PBEsol + defect scattering theory run on IrAl [Pm-3m], Cl atom occupying an Al lattice site (remark: not checked against measurements; may not be converged with the cell's size; spin-orbit coupling would change it) finished: Δρ0/c in the dilute limit = 18.7 μΩ cm per at.%
DFT-PBEsol run on Si(100)-(2×1), with one OH and one H on each dimer, and every OH on the same side of the row, band of the antisymmetric C-H stretch of CH3 bonded to N (the higher in wavenumber of 2 such; 2 modes per cell) at the reacting site after the step O-H* + Hf(NEtMe)4 → O-Hf(NEtMe)3* + HNEtMe, 1.2 nm² cell (remark: not checked against measurements; the product may have lower forms) finished: IR intensity per cell with the field normal to the surface = 0.8 km/mol
DFT-PBEsol run on polar orthorhombic (Pca21) ZrO2 with uncompensated vacancies on 6.25% of the O sites, stress-free, Zr32O60 cell, single domain, axis 1 the long one and 3 along the polarization as counted from fluorite (remark: not checked against measurements) finished: e33 = -2.34 C/m², e31 = -1.20 C/m², e32 = -1.64 C/m², e15 = -0.20 C/m², e24 = 0.72 C/m²
DFT-PBEsol run on W_5 on clean ZrN(100), non-reacted adsorption configuration (remark: the same calculation in r2SCAN+rVV10 missed its lab check) finished: energy of the heaped or upright form less the flat-lying form = -0.99 eV